PBEsol gives the Fe-Pd-Pt compound FePdPt2 (Pmmm) (+0.75% shear, axes [010] and [100]) a calculated energy band gap of 0.00 eV.
PBE predicts that Cr2PAs (Pmn21) has a calculated energy band gap of 0.00 eV.